formula & symmetry & case & theory & remark & result \\
\hline
β-Si$_3$N$_4$(0001), surface coverage 6.0 NH$_2$ nm⁻² and 6.0 NH nm⁻² & - & reaction Ni(CO)4 → Ni(CO)3* + CO (neutral ligand's displacement), 1.50 nm² surface cell & r²SCAN+rVV10 & - & zero-point energy correction to the activation energy from the adsorbed state -0.07 eV; difference in zero-point energy between the transition state and the separated reactants -0.06 eV; change in the pre-reaction adsorption energy on including ZPE 0.01 eV; ΔZPE of reaction (separated reactants → separated products) -0.04 eV \\
zincblende InP & - & Ge-for-P substitution (Ge$_{\mathrm{P}}$), charge 0, spin 1/2, about C1 symmetry, nucleus: In with 3 P at 2.54 to 2.57 Å and 1 Ge at 2.70 Å, 2.7 Å from the atom with the most spin & HSE & sensitive to the k-mesh; the isotropic part lacks core polarization & smallest-magnitude principal component of the indium-115 hyperfine interaction -25.2 MHz; A(¹¹⁵In) principal value (second largest in magnitude) -28.3 MHz; largest-magnitude principal value of the ¹¹⁵In hyperfine tensor 179 MHz \\
tetragonal (P42/nmc) Hf$_{0.25}$Zr$_{0.75}$O$_2$:Ga with Ga at a cation-site fraction of 12.5% and compensating V_O at an O-site fraction of 3.12% & - & stress-free, Zr$_{21}$Hf$_7$Ga$_4$O$_{62}$ SQS supercell, one configuration & r²SCAN+rVV10 & the tetragonal cell is distorted, and is tetragonal only on average & ECN(Ga) 4.3; average length of bonds to Ga 1.894 Å; ECN(Zr) 6.6; average length of bonds to Zr 2.145 Å; ECN(Hf) 6.7; average length of bonds to Hf 2.134 Å \\
the reaction Al(CH3CH(CH2)CH3)3Cl* + ZrCpCl2* → Al(CH3CH(CH2)CH3)2Cl* + Zr(CH3CH(CH2)CH3)CpCl2* on Al-terminated D023-ZrAl3(110) & - & - & harmonic transition-state theory on rev-vdW-DF2 & this method missed its lab check on barriers & 200 °C forward rate constant per site at unit coverages, log10(k/s⁻¹) -4.6; 300 °C forward rate constant per site at unit coverages, log10(k/s⁻¹) -1.8; 400 °C forward rate constant per site at unit coverages, log10(k/s⁻¹) 0.2; log10 of the backward rate constant in site⁻¹ s⁻¹ at 300 °C and unit coverages 1.0 \\
(2×1) Si(001) with H termination everywhere else & - & band of the Si-Cl stretch of Cl bonded to Si (mixed with the antisymmetric Si-C stretch of C bonded to four Si; 2 modes per cell) at the reacting site after the step SiH2Cl2(g) → SiH2Cl* + Cl* (at the two atoms of one dimer (bare Si and bare C)), cell area 2.4 nm² & r²SCAN+rVV10 & not checked against measurements; the product may have lower forms; less sure, as it couples to atoms that were held & I$_{IR}$ per cell (E ⊥ surface) 17 km/mol \\
non-crystalline Ga$_2$O$_3$ & - & reaction Ga-O + H2 → Ga-H + H-O of one molecule with one Ga-O bond, one typical bond, r = 1.84 Å, θ(Ga–O–Ga) = 99°/129° to it, nearest neighbors of attacked Ga: 5 O, of leaving O: 3 Ga & rev-vdW-DF2 on r²SCAN+rVV10 geometries & the same calculation in r2SCAN+rVV10 missed its lab check on reaction energies; a learned potential made the glass; the search is unsure in glasses with a metal; reducing the cations instead may be far more favourable; the attacked bond doesn't fully break & reaction energy ΔE referenced to the isolated molecule and the bare glass, negative if favorable 0.99 eV \\
ScSi(010) slab containing one Sc_Si antisite defect 2.1 Å from its Sc-terminated surface & - & axes c < a < b, Sc relaxes off the site & RPBE on rescaled rev-vdW-DF2 geometries & the same calculation in rev-vdW-DF2 missed its lab check on pure metals; a host atom moved far off its site & substitutional energy of Sc at the Si site (μ_Sc and μ_Si from the pure solids) 2.81 eV \\
Y,Nb-codoped polar orthorhombic HfO$_2$ (Pca2₁) with 6.25% Y and 6.25% Nb on the cation sites & - & (001) film, 0% biaxial strain, Hf$_{28}$Y$_2$Nb$_2$O$_{64}$ SQS cell, homogeneous polarization switching via Pbcm with O crossing the cation planes & r²SCAN+rVV10 & - & mean displacement of the anion sublattice relative to the cation sublattice 0.694 Å; effective anion charge averaged over the switching path -2.03 e \\
non-crystalline GeS$_2$ & - & reaction S-S + H2 → S-H + H-S of one molecule with one S-S bond, at one 2.05 Å bond picked for a low transition state and as typical, with the attacked S bonded to 1 S and 1 Ge, and the leaving S to 1 S and 1 Ge at an angle of 100° to the bond & transition-state theory on r²SCAN+rVV10 & not checked against measurements; a learned potential made the glass; other bonds change too; includes a lasting rearrangement of the glass; no tunnelling or back reaction & log₁₀ k$_{eff}$ (effective rate per bond in s⁻¹, equilibrium with 1 bar gas, 400 °C) -9.4; log₁₀ k$_{eff}$ (effective rate per bond in s⁻¹, equilibrium with 1 bar gas, 900 °C) -2.5 \\
hexagonal GaN & - & F-for-N substitution neighboring an In-for-Ga substitution (F$_{\mathrm{N}}$–In$_{\mathrm{Ga}}$), charge +1, spin 1/2, about Cs symmetry, nucleus: Ga with 4 N at 1.93 to 1.97 Å, 5.52 Å from the atom with the most spin, mean of 2 alike & HSE & this charge is never the stable one; the isotropic part lacks core polarization & isotropic hyperfine parameter a(⁶⁹Ga) 20.8 MHz; b(⁶⁹Ga) (axial hf term, A∥ = a + 2b) 1.11 MHz \\
the reaction SiCl4* → SiCl3* + Cl* on Si-terminated MnP-type RhSi(011) (axes b < a < c) precovered with 20.2 Rh per nm² & - & 1.58 nm² cell & RPBE//rev-vdW-DF2 & the saddle is mainly another motion than the bond's breaking; the reactant is unbound in this method, so this means little & forward activation barrier from the adsorbed reactant 0.39 eV \\
NbN & P-6m2 & Ag interstitial (Ag$_{\mathrm{i}}$) & r²SCAN & - & Bader charge on Ag -0.25 e; Ag site moment, m(Ag) 0 μ_B; Ω$_{rel}$ 24.0 Å3; nearest Ag–N separation 1.99 Å; nearest Ag–Nb separation 2.43 Å \\
RuAl & Pm-3m & Pd diffusion via vacancies, starting from Pd_Al + V_Al, lowest-energy pair with Pd moved to the Ru site & RPBE on r²SCAN geometries & not checked against measurements; a structure wasn't relaxed in its final electronic state; a lower, disordered structure isn't counted; an upper bound; activation energies built on it missed their lab check & 3D migration barrier 2.97 eV; maximum saddle-point energy of the dopant-moving jumps, with the lowest dopant–vacancy pair as zero 1.01 eV \\
tetragonal rutile SnO$_2$ & - & Sb-for-Sn substitution neighboring a Zn-for-Sn substitution (Sb$_{\mathrm{Sn}}$–Zn$_{\mathrm{Sn}}$), charge-state-specific ground-state geometry & HSEsol & the supercell may bias an open shell's anisotropy; not checked against measurements & lowest eigenvalue of the elastic dipole tensor in charge state 0 (positive for lattice expansion) -6.0 eV; P$_2$ (q = 0), elastic dipole tensor eigenvalue with P$_1$ ≤ P$_2$ ≤ P$_3$ (positive for expansion) -3.9 eV; maximum eigenvalue of the elastic dipole tensor P$_{ij}$ for q = 0 (positive = expansive) 3.3 eV \\
elementary step cyclo[CH$_2$CH$_2$CH$_2$CHCH]* → cyclo[CH$_2$CH$_2$CHCHCH]* + H* on the Rh(100) surface & - & - & rev-vdW-DF2 & not checked against measurements & reaction energy relative to isolated adsorbed species, without coadsorbate interactions -0.37 eV \\
amorphous In-Ga-Zn-O (In:Ga:Zn = 1:1:2) & - & In atom (bonded to 4 O; 2.62 Å from the defect) at interstitial H (charge +1; as a hydroxyl; nearest metals Ga at 2.5 Å, In at 2.6 Å, In at 2.7 Å, Ga at 2.9 Å and Zn at 3.0 Å) & LAK on r²SCAN geometries & such values missed their lab check, which had only other elements; a learned potential made the glass & quadrupole coupling constant C_Q of ¹¹⁵In -261 MHz \\
Si vacancy with added 4 H near the interface of SiO$_2$ on Si$_{0.75}$Ge$_{0.25}$(001) strained to Si & - & distance from interface 1 into the Si$_{0.75}$Ge$_{0.25}$: 3.5 Å & r²SCAN & one site in one model; a nearby site is lower; a lower state of another sort isn't counted; not checked against measurements & binding energy (positive if bound) relative to 4 separate atoms of interstitial H 8.3 Å into the Si0.75Ge0.25 (Fermi level at the CBM of Si0.75Ge0.25) 7.22 eV \\
quartz (SiO$_2$) & P3$_2$21 & Al-for-Si substitution neighboring a Sn-for-Si substitution (Al$_{\mathrm{Si}}$–Sn$_{\mathrm{Si}}$), M$_{tot}$ = 1 μ_B at q = 0, M$_{tot}$ = 0 μ_B at q = -1 & DD-r²SCAN & the pair isn't bound at some charges; such values missed their lab check & relaxation energy in charge state 0, from the equilibrium geometry of charge state -1 1.42 eV; Huang–Rhys factor on the q = 0 potential energy surface, starting from the q = -1 structure 38; effective phonon energy ħΩ in charge state 0, along the 0/-1 configuration coordinate 31 meV; relaxation energy in charge state -1, from the equilibrium geometry of charge state 0 1.59 eV; Huang–Rhys factor on the q = -1 potential energy surface, starting from the q = 0 structure 36; effective phonon energy ħΩ in charge state -1, along the 0/-1 configuration coordinate 37 meV \\
vacancy-mediated diffusion of substitutional S paired with a vacancy on the Al sublattice along the Σ3 (112)[1-10] symmetric tilt boundary of CsCl-type RhAl & - & - & GGA-PBEsol & not checked against measurements & migration barrier E$_m$, [1-10] direction 2.75 eV; migration barrier E$_m$, [11-1] direction 3.04 eV; lowest activation energy for migration along the boundary minus that in the bulk 0.63 eV; migration barrier in the easiest direction minus the bulk's, plus the segregation energy -0.37 eV \\
4H-SiC & P63mc & interstitial Pt, 4H polytype, neutral, averaged over directions & PBEsol (partly with r²SCAN force constants) + T-matrix and Boltzmann transport & the same calculation in r2SCAN missed its lab check; from a small supercell, whose images affect the defect strongly & defect concentration for a 10% reduction in lattice thermal conductivity at room temperature 8.3e+17 per cm³; defect concentration for a 50% reduction in lattice thermal conductivity at room temperature 1.5e+19 per cm³ \\
Pca21 Hf$_{0.5}$Zr$_{0.5}$O$_2$ with S replacing 1.56% of the anions & - & 0 GPa, one Hf$_{16}$Zr$_{16}$O$_{63}$S quasirandom supercell, lowest of the unconstrained ferroelectric switching paths found, 32 formula units & HSE06 on r²SCAN+rVV10 geometries & - & calculated bandgap (at the transition state) 4.67 eV \\
CF$_2$ on C(111):H (diamond, one H per topmost C) & - & coverage 1.14 × 10¹⁴ cm⁻², molecular state & RPBE-D3//r²SCAN+rVV10 & not checked against measurements & electronic adsorption energy ΔE$_{ads}$, exothermic negative -0.11 eV \\
erbium-doped HfO$_2$ in the polar Pca2_1 phase, Er on 6.25% of cation sites with compensating V_O on 1.56% of O sites & - & in-plane lattice fixed to the polar phase's (111) plane at +2% biaxial strain, most stable orientation of this phase, one Hf$_{30}$Er$_2$O$_{63}$ special quasirandom structure & LDA & not checked against measurements & shortest lattice parameter of the pseudocubic cell 5.033 Å; intermediate pseudo-cubic cell parameter 5.059 Å; longest cell edge in the pseudocubic setting 5.231 Å \\
nickel at a Σ5 coincidence-site-lattice symmetric tilt boundary in fcc Al, (210) plane and [001] tilt axis & - & interstitial solute, N/A = 5.61 nm⁻² & LAK + Landauer transport & the same calculation in r2SCAN missed its lab check on pure metals' clean boundaries; may not be converged & excess specific resistance relative to the clean boundary 0.109 fΩ m²; specific resistance (resistance × area) 0.558 fΩ m²; mean electron reflectivity 43.6 %; Landauer conductance per unit area 0.7810 ×10¹⁵ S/m² \\
alpha-Al2O3 & R-3c & Mg on Al's site next to Zr on Al's site, in its lowest form at each charge & r²SCAN & not checked against measurements & defect relaxation volume for q = 0 14.4 Å3; slope of the defect formation energy versus biaxial strain in the (001) plane (tensile positive) for charge state 0 -397 meV/%; rate of change of the formation energy with uniaxial-stress tensile strain along [100], q = 0, lowest value over orientations -150 meV/%; rate of change of the formation energy with uniaxial-stress tensile strain along [100], q = 0, highest value over orientations -129 meV/% \\
monoclinic ZrO$_2$ & P2$_1$/c & Cl-for-O substitution neighboring the H interstitial (Cl$_{\mathrm{O}}$–H$_{\mathrm{i}}$), charge +1, spin 1/2, on the O site with 3 Zr at a mean 2.09 Å, about C1 symmetry, nucleus: Zr with 6 O at 2.11 to 2.27 Å and 1 Cl at 2.44 Å, with the most spin & DD-PBE0 on HSE06 geometries & not checked against measurements; this charge is never the stable one & C$_Q$(⁹¹Zr) -38.0 MHz \\
near-interface oxygen vacancy in a-ZrO$_2$/a-Al$_2$O$_3$ & - & 5.4 Å deep in a-ZrO$_2$, measured from interface 1 & r²SCAN & one site in one model; shallow levels aren't counted; a lower structure may be missing & lowest-formation-energy charge state with the Fermi level at the valence band edge of amorphous ZrO$_2$ 2 e; stable charge q with the Fermi energy at the amorphous ZrO$_2$ conduction-band edge 0.00 e \\
rhombohedral MoS$_2$ & - & Ca-for-Mo substitution (Ca$_{\mathrm{Mo}}$) & r²SCAN+rVV10 with HSE06 band edges & such peaks were too low in GaN & PL band maximum ħω_max for radiative capture of a VBM hole in charge state -2 0.70 eV \\
elementary step CH$_3$CH$_2$I* ⟶ C$_2$H$_5$* + I* on a Ru(0001) surface precovered with 2,3-dimethylbutadiene at 1.3 nm⁻² & - & 1.59 nm² cell, dmbd: 2,3-dimethylbutadiene & rev-vdW-DF2 & this method missed its lab check on clean surfaces' barriers; further bonds break past the saddle & forward activation barrier from the adsorbed reactant 0.16 eV; reverse activation energy relative to the separately adsorbed products 1.66 eV \\
cleavage of the Y–O bond by H$_3$PO$_4$ in water for the Y(OH)F(H$_2$O)-OY(OH)$_2$(H$_2$O) cluster model of Y$_2$O$_3$ & - & 3 extra explicit H2O, [etchant] = 1 M, incoming ligand coordinates to the metal first & PBE0-D3(BJ)/SMD//B3LYP-D4 & this method missed its lab check; the change with temperature is unreliable; the vibrations don't confirm a saddle; the metal has fewer neighbors than in many solids, so may react far more easily than its film; the metal may hold too few waters; ωB97M-V's barriers on metals are below measured ones; forms with a further bridge, which can be much lower, were left out & decadic logarithm of the Eyring–Polanyi rate per bond in s⁻¹ at 80 °C with etchant at 1 mol dm⁻³ 6.8; decadic logarithm of the Eyring–Polanyi rate per bond in s⁻¹ at 160 °C with etchant at 1 mol dm⁻³ 7.7 \\
a-InZnO (In:Zn = 1:5) & - & O atom (bonded to 4 Zn; 2.84 Å from the defect) at an O vacancy holding one H (charge -1; as H on metal; the missing O was bonded to 4 Zn; nearest metals Zn at 1.7 Å, Zn at 1.8 Å, Zn at 1.9 Å, Zn at 2.1 Å and Zn at 3.2 Å) & r²SCAN & not checked against measurements; a learned potential made the glass; it may ionize in a larger cell; metals trap two of the electrons, and in HSE06 such forms are almost never as stable as charge +1; without the cell's charged background, about 0.2 eV higher per unit of positive charge; with the core hole its sign may differ & initial-state contribution to the O 1s binding energy shift from the average over O atoms in the defect-free film -0.49 eV; O 1s binding energy shift in the initial-state approximation, relative to the same atom without the defect -0.05 eV \\
a-InZnO (In:Zn = 2:1) & - & O atom (bonded to 3 In and 1 Zn; 2.90 Å from the defect) at an O vacancy holding one H (charge -1; as H on metal; the missing O was bonded to 3 In and 1 Zn; nearest metals In at 1.8 Å, In at 2.3 Å, Zn at 2.7 Å, In at 3.7 Å and In at 3.8 Å) & r²SCAN & such values missed their lab check; a learned potential made the glass; it may ionize in a larger cell; metals trap two of the electrons, and in HSE06 such forms are almost never as stable as charge +1; the sign means little, as η is near 1 & ¹⁷O quadrupole coupling constant (C_Q) 1.38 MHz; quadrupolar asymmetry parameter η$_Q$ 0.91 \\